Simulation summary

| compound | functional | Nb-F distance (reacting bond in the first reactant) [Å] | Nb-F Mayer bond order (reacting bond in the first reactant) | Hirshfeld charge on the Nb in the first reactant [e] | H-O distance (reacting bond in the second reactant) [Å] | H-O Mayer bond order (reacting bond in the second reactant) |
|---|---|---|---|---|---|---|
| the gas-phase protolysis Nb(OH)3F2 + H2O → Nb(OH)4F + HF | ωB97X-D3(BJ) | 1.92 | 0.82 | 1.06 | 0.96 | 1.00 |